Mn2Ni3Si (P6_3/mmc) | HISS | density of electronic states g(E) within roughly 0.4 eV on either side of the Fermi level: 0.285 states/eV per atom | spin polarization around the Fermi energy: 6.90 % | largest on-site spin moment: 4.236 Bohr magnetons